Formula; Space group; System; Theory; Near-Fermi-level density of states (DOS, window half-width ≈ 0.4 eV) [states/eV per atom]
rock-salt vanadium(IV) carbide; Fm-3m; carbon-site sulfur, 1 in 16; WC; 0.494